Calculated properties

alpha-Al2O3 (R-3c, No. 167), (Va_O + Va_O) complex, charge +1, spin 1/2, about Ci symmetry, nucleus: Al with 5 O at 1.80 to 1.97 Å, 2.92 Å from the atom with the most spin, mean of 2 alike / r2SCAN on HSE06 geometries (remark: the isotropic part lacks core polarization) / a_iso(²⁷Al) 27.9 MHz / ²⁷Al anisotropic hyperfine constant b (A∥ = a + 2b) 4.89 MHz
AlN, Si_N center, charge +1, spin 1, about Cs symmetry, nucleus: Al with 3 N at 1.84 to 1.87 Å and 1 Si at 2.31 Å, 2.31 Å from the atom with the most spin, mean of 2 alike / HSE06 (remark: the isotropic part lacks core polarization) / a_iso(²⁷Al) 34.0 MHz / ²⁷Al anisotropic hyperfine constant b (A∥ = a + 2b) 8.72 MHz
Si, (Al_Si + Va_Si) complex, charge 0, spin 1/2, about C2h symmetry, nucleus: Al with 6 Si at 2.75 to 2.80 Å, part of the defect, 2.75 Å from the atom with the most spin / DD-PBE0 on HSE06 geometries (remark: sensitive to the k-mesh; the isotropic part lacks core polarization) / a_iso(²⁷Al) -54.0 MHz / ²⁷Al anisotropic hyperfine constant b (A∥ = a + 2b) -0.60 MHz